Simulation summary

crystal & space group & system & theory & linear absorption coefficient at a wavelength of 193 nm from HSE06 hybrid-functional bands [per μm] & electronic contribution to the relative permittivity from HSE06 bands at the independent-particle level \\
\hline
tetragonal CuGaGeSiAs4 & I-4, No. 82 & wavelength: 193 & HSE06 with independent particles & 171.90 & 11.83 \\